Calculated properties

Task: estimate the PBEsol result for TaNbP2 [Pmm2].
Answer: density of states within about 0.4 eV of the Fermi level 0.230 states/eV per atom

Task: estimate the r2SCAN result for the neutral In vacancy (V_{In}) (site 2 of 2) in In2Ga5As7 [P1] (supercell size: 28 atoms, reference: pure elements) (remark: doubtful: it includes the strain energy of another functional's geometry).
Answer: formation energy 4.04 eV

Q: What does PBEsol give for a 2D sheet of Cr2I5Br?
A: The calculated band gap is 1.28 eV.

Task: estimate the LDA result for a 2D sheet of In2SeS [P63mc] (layer count 2) (remark: doubtful).
Answer: electron affinity 5.36 eV

Q: What does LDA give for the (001) surface of MgZnO2 [I41/amd] (d_slab = 4.3 Å)?
A: The electron affinity is 3.94 eV.

Task: estimate the PBEsol result for a film with its surfaces parallel to the (100) planes of LaZnSbO (slab thickness of about 8 Å, indexed in the ordered cell, Sb atoms nearest the surface replaced with Bi).
Answer: mean distance to the nearest neighbour 2.457 Å, height between the outermost atoms 7.079 Å and distance from a replaced site to the nearest atom of the rest of the film 2.632 Å

Q: What does PBEsol0 give for the (10-10) surface of Cs3RbBr2I2 [R-3m] (7.4 Å film)?
A: The ionization potential is 5.73 eV.

Q: What does GLLB-SC give for the (110) surface of GeSi3 [Cmcm] (19.0 Å film with H-terminated surfaces)?
A: The calculated band gap is 1.20 eV.

Task: estimate the LDA result for the (110) surface of AuCuAl4 [Cmme] (d_slab = 6.6 Å) (remark: doubtful: it includes the strain energy of another functional's geometry).
Answer: surface energy 1.11 J/m2

Task: estimate the PW91 result for the (11-20) surface of GaVC2 [P63mc] (5.0 Å film).
Answer: ionization potential 4.52 eV

Task: estimate the HSE06 result for a 2D sheet of SnSiS2TeSe (remark: doubtful: this k-mesh is coarse for a metal).
Answer: work function 4.86 eV

Q: What does PBEsol give for the (001) surface of NaCl-type ScBi (d_slab = 11.9 Å)?
A: The work function is 4.25 eV.

Q: What does SevenNet-0 (machine-learned potential) give for the (10-11) surface of CaZn2Sb2 [P-3m1] (d_slab = 6.9 Å)?
A: The surface energy is 0.27 J/m2.

Task: estimate the optB88-vdW result for Ga4Sb3P [P-43m].
Answer: density of states within about 0.4 eV of the Fermi level 0.043 states/eV per atom, highest zone-centre vibration of the computed cell 292.6 cm⁻¹ and energy of mixing from GaSb and GaP in the F-43m structure 47.19 meV/atom

Task: estimate the PBE result for Mo2N [R-3m] (remark: doubtful: it includes the strain energy of another functional's geometry).
Answer: formation energy -0.24 eV/atom
As measured, Mo2N (phase not stated) has a formation enthalpy of -19.5 kcal/mol (298.15 K, combustion calorimetry).

Task: estimate the PBE result for the (001) surface of rutile SnO2 (d_slab = 8.0 Å) (remark: doubtful: it includes the strain energy of another functional's geometry).
Answer: surface energy 1.81 J/m2